LAK on r2SCAN geometries predicts that an In atom (bonded to 6 O; 3.70 Å from the defect) at an O vacancy (charge +2; the missing O was bonded to 3 In; nearest metals In at 2.3 Å, In at 2.3 Å, In at 2.4 Å, Zn at 3.1 Å and In at 3.6 Å) in amorphous indium zinc oxide with an atomic In:Zn ratio of 2:1 (remark: such values missed their lab check, which had only other elements; a learned potential made the glass) has a C_Q (e²qQ/h) of ¹¹⁵In of 110 MHz.
r2SCAN ΔSCF predicts that an O atom (neighbours In at 2.09 Å (which has 5 O), In at 2.22 Å (6 O), In at 2.29 Å (6 O), In at 2.31 Å (6 O)) in amorphous indium zinc oxide with an atomic In:Zn ratio of 1:2 (defect-free, quenched sample 6) (remark: not checked against measurements; a learned potential made the glass) has an O 1s binding energy relative to the average for oxygen in the defect-free film of -0.24 eV.
r²SCAN gives an O vacancy near the interface of Al2SiO5 on GaN(0001) (2.6 Å into the amorphous Al2SiO5 from interface 1, the Ga face, (0001), of GaN against Al2SiO5, at a site bonded to 2 Si) (remark: one site in one model; a metastable level in HSE06; a nearby site is lower; a lower state of another sort isn't counted; not converged with the cell's size; the same calculation in HSE06 missed its lab check) a thermodynamic charge transition level ε(+1/0) referenced to the GaN valence band maximum of 1.61 eV.
r2SCAN+rVV10 gives SiF4 adsorbed on bare TiN(111), ending in Ti (coverage 1.08 per nm², intact) (remark: the slab's magnetism is unchecked; the slab's magnetism is probably much exaggerated; at best metastable, as a reacted form is lower in r2SCAN+rVV10) a net Bader charge of the adsorbate of -1.49 e, a work function change upon adsorption of 0.34 eV and an unsigned net spin moment of the adsorbate by Hirshfeld population analysis of 0.21 Bohr magnetons.
PBE0-D3(BJ) on r2SCAN+rVV10 geometries gives the reaction Se-Se + H2 → Se-H + H-Se of one molecule with one Se-Se bond in As2Se3 glass (at one 2.37 Å bond picked as typical, with the attacked Se bonded to 1 Se and 1 As, and the leaving Se to 1 Se and 1 As at an angle of 101° to the bond) (remark: the same calculation in r2SCAN+rVV10 missed its lab check on reaction energies; a learned potential made the glass) a reaction energy relative to the gas-phase molecule and the pristine glass (negative = exothermic) of -0.06 eV.
ωB97X-D3(BJ) gives the reactant complex of the gas-phase oxygen transfer Rh(MeCp) + N2O → RhO(MeCp) + N2 (triplet) a N–O distance (bond broken in the reaction) of 1.18 angstrom, a Mayer bond order for the nitrogen–oxygen bond that undergoes cleavage in the reaction of 1.83, a distance between the Rh and O atoms that become bonded in the reaction of 4.34 angstrom and a Rh–O Mayer BO (bond made in the reaction) of 0.03.
r²SCAN gives an added oxygen atom in amorphous W39Si23N38 (in one cell, at the most stable site, with nearby atoms Si 1.69, Si 1.74, W 2.17 Å away) (remark: a learned potential made the glass) a Bader atomic charge q(O) of -1.58 e, an approximate V̄_O per atom of 7.8 Å³ and a largest shift in a host atom's position (one silicon atom) of 1.00 angstrom.
LAK on r2SCAN geometries predicts that an O atom (bonded to 4 In; 3.33 Å from the defect) at an O vacancy (charge 0; the missing O was bonded to 3 In; nearest metals In at 1.7 Å, In at 1.8 Å, In at 2.1 Å, In at 3.5 Å and In at 3.8 Å) in amorphous indium zinc oxide with an atomic In:Zn ratio of 5:1 (remark: such values missed their lab check; a learned potential made the glass; it may ionize in a larger cell) has a ¹⁷O quadrupole coupling C_Q (eQV_zz/h) of -2.38 MHz.
ωB97M-V/C-PCM//B3LYP-D4 gives the aqueous cleavage of the Si-Si bond of SiH-Si at a corner of a ten-atom cage cut from silicon and capped with H, as on a (111) face (a cluster model of silicon) by HF2⁻ with NH4⁺ (3 further explicit waters, etchant at 1 mol/L, its parts already together, associative path) (remark: this method missed its lab check; rough, as its top isn't a saddle) a free energy of activation ΔG_act (25 °C, max. rise from reactants or any prior minimum) of 126.8 kJ mol⁻¹ and a base-10 logarithm of the per-bond Eyring rate in s⁻¹ at 25 °C and a pre-associated etchant concentration of 1 mol L⁻¹ of -9.4.
r2SCAN on r2SCAN+rVV10 geometries gives a substrate-free HfO2 film with a thickness of 6 cation layers, cut parallel to the (001) plane of the polar Pca21 crystal (polar axis c, 1×2 cell, with 2 × (OH⁻ added on the positive face and H⁺ added on the negative face), doped with 1 Ca for Hf and 1 O vacancy per 52 Å² cell, dopants in the outermost cation layer at the polarization's negative face) (remark: not checked against measurements) a Ca solution energy with rock-salt CaO as the Ca source and monoclinic HfO2 as the sink of -1.048 eV per Ca.
r2SCAN on r2SCAN+rVV10 geometries predicts that a surface Zn atom (bonded to 3 O, and to O of the adsorbate; level with the adsorbate-free surface's top heavy atom; Zn-O 1.90 to 1.99 Å, Zn-adsorbate O 1.98 Å) beside reacted HCOOH (split into CHO2 (on Zn) and H (on O)) on bare wurtzite ZnO(10-10) (coverage 0.75 per nm²) (remark: other products may be lower) has a Bader atomic charge q(Zn) in the electronic ground state of 1.31 e and an atoms-in-molecules (AIM) charge on Zn with the core vacancy present and its charge counted of 1.90 e.
PBE0-D3(BJ)//ωB97X-D3(BJ) predicts that the homogeneous gas reaction in which PtH(CH3)(CO)2 and BH3 swap ligands to yield PtH2(CO)2 and BH2CH3 (remark: not checked against measurements) has an enthalpy of reaction at 298 K of -67.2 kJ mol⁻¹.
rev-vdW-DF2 gives As_Ti in Ti5Si3(0001) (Si/Ti-terminated, site depth 3.8 Å) (remark: this method missed its lab check on pure metals) a substitution energy of As for Ti (As referenced to gas-phase AsH3 minus 3/2 H2, Ti to solid Ti) of 1.44 eV.
r2SCAN molecular dynamics gives the recoil ejection of SiBr from the surface of Si(100)-(2×1):H surface (one H per dimer atom) after substitution of Br for H at 1.7 sites/nm² (kick along the outward normal to the group SiBr as a whole, which has 3 Si-Si bonds to the surface and whose Si lies 2.08 Å below the highest atom, 1.18 nm² cell at 0 K, one trajectory after a recoil of 19.06 eV, the departing fragment being the kicked atoms with any ligands that hung on them, less any that have broken away) a Δz_frag at t = 72.09 fs of 3.52 angstrom, a Δz_frag at t = 85.89 fs of 4.07 angstrom and a Δz_frag at t = 98.18 fs of 4.55 angstrom.
r2SCAN on HSE06 geometries gives a substitutional calcium impurity at the tin site in rutile SnO2 (space group P42/mnm, No. 136) (charge +1, spin 3/2, about Cs symmetry, nucleus: O with 3 Sn at 2.04 to 2.12 Å, 2.8 Å from the atom with the most spin, mean of 2 alike) (remark: the ground state is unsure; in a test radical the isotropic part was over 25% off the all-electron value) a ¹⁷O hyperfine coupling (A_xx + A_yy + A_zz)/3 of -2.87 MHz and an axial component of the ¹⁷O hyperfine tensor, (A∥ − A_iso)/2 of 2.23 MHz.
harmonic transition-state theory on rev-vdW-DF2 gives the reaction chd* → cyclo[CH2CHCHCHCHCH]* + H* on Rh(111) precovered with 1.9 (Cp) per nm² (1.57 nm² cell, chd: 1,3-cyclohexadiene) (remark: this method missed its lab check on clean surfaces' barriers; any barrier to entering the layer is left out; may be too fast, as any rise to the separated fragments isn't counted) a base-10 logarithm of the reaction probability per incident gas molecule at 300 °C, if not blocked by the layer of 0.0.
r2SCAN on HSE06 geometries predicts that Ti on Mg's site next to a vacancy of Mg in MgO (space group Fm-3m) (charge +1, spin 1/2, about Cs symmetry, nucleus: O with 6 Mg at 2.08 to 2.15 Å, 2.96 Å from the atom with the most spin) (remark: HSE06, which gave the structure, may spread the hole too far; in a test radical the isotropic part was over 25% off the all-electron value) has a ¹⁷O hyperfine coupling (A_xx + A_yy + A_zz)/3 of -2.27 MHz and an axial component of the ¹⁷O hyperfine tensor, (A∥ − A_iso)/2 of -4.20 MHz.
GGA-PBEsol gives calcium and tungsten co-doped Hf0.5Zr0.5O2, monoclinic P21/c polymorph, 3.12% and 3.12% of cation sites respectively (stress-free, one quasi-random Hf15Zr15CaWO64 cell) (remark: not checked against measurements) a total energy difference with respect to the polar Pca2_1 polymorph of -50.3 meV per formula unit.
r²SCAN predicts that a substitutional silicon impurity at the yttrium site in cubic Y2O3 (space group Ia-3, No. 206) (on the Y site with 6 O neighbours at a mean 2.28 Å, net spin 1 μB at charge 0 and 0 μB at charge -1, in a metastable form at charge 0) (remark: it has rearranged away from the named sites; one charge is never the lowest (negative U); the host also self-traps holes; from an extrapolated curve; such barriers missed their lab check, and real ones can be far lower) has a hole capture barrier E_b (classical, CCD, initial charge state q = -1) of 0.62 eV.
r2SCAN+rVV10//rev-vdW-DF2 gives CH3CH2OH on Cl/Mo(110) at an Cl precoverage of 8.0 atoms/nm² (1.12 nm² cell) (remark: the same calculation in rev-vdW-DF2 missed its lab check on clean surfaces) an adsorbate binding energy (negative = attractive) of -0.60 eV and a change in adsorbate binding energy from the clean surface (positive = weakened, negative = strengthened) of 0.47 eV.
r²SCAN predicts that an O atom (bonded to 3 In and 1 Ga; to 2 In and 1 Ga without the defect; 2.97 Å from the defect) at an O vacancy holding two H (charge 0; as two H on metals; the missing O was bonded to 2 In and 1 Ga; nearest metals Ga at 1.8 Å, In at 2.1 Å, In at 2.5 Å, Ga at 3.0 Å and Zn at 3.0 Å) in amorphous In-Ga-Zn-O (In:Ga:Zn = 2:3:1) (remark: such values missed their lab check; a learned potential made the glass) has a ¹⁷O quadrupole coupling C_Q (eQV_zz/h) of -2.08 MHz and an asymmetry η_Q of the quadrupole coupling tensor of 0.89.
r2SCAN+rVV10 gives a C atom (in a molecule with no bond to the surface; bonded to H, 2 C and Ru; one of 10 alike) of intact adsorbed RuCp2 on amorphous Al2O3 bearing 7.2 OH groups per square nanometer (coverage 0.90 per nm²) (remark: one small patch, and a learned potential made the glass; the surface is metastable, as it has a lower form) a r(C-H) of 1.08 angstrom, a bond distance R(C–C) of 1.43 angstrom, a r(C-Ru) of 2.18 angstrom and a z coordinate relative to the highest non-hydrogen atom of the slab without adsorbate of 0.2 angstrom.
HISS predicts that interstitial H near the interface of amorphous Al2O3 on SnO(001) (0.2 Å into the SnO from interface 1, bonded to 1 O at charge +1, bonded to 1 Sn at charge -1) (remark: one site in one model; one charge is only metastable; the same calculation in HSE06 missed its lab check) has a thermodynamic charge transition level ε(+1/0) referenced to the SnO valence band maximum of 1.93 eV, a thermodynamic charge transition level ε(+1/-1) referenced to the SnO valence band maximum of 0.70 eV and a thermodynamic charge transition level ε(0/-1) referenced to the SnO valence band maximum of -0.52 eV.
binary-encounter-Bethe (BEB) theory on Hartree-Fock orbitals with an ωB97M-V threshold gives gaseous ZnMe(OSiMe3) (name: methyl(trimethylsiloxo)zinc) (remark: this method missed its lab check) a maximum total EI cross section of 19.1 Å².